Calculated properties

When SrMgS2 (R-3m) (-1% uniaxial strain along [11-20]) is calculated with PET-MAD-S 1.6 (machine-learned potential), the V/N is 22.1 Å3/atom.